Calculated properties

## CsLiH4SO5 (Cm, No. 8)
HSE06@PBE results
computed widest gap near the Fermi level: 5.727 eV
computed gap between filled and empty levels: 5.727 eV

## ordered Hg0.5Zn0.5Se0.5Te0.5 (P2, No. 3), neutral vacant Te site (Va_Te) (next to 1 Hg and 3 Zn), calculated in a cell of 24 atoms
PBE0@PBE results
computed widest gap near the Fermi level: 1.189 eV
computed gap between filled and empty levels: 1.189 eV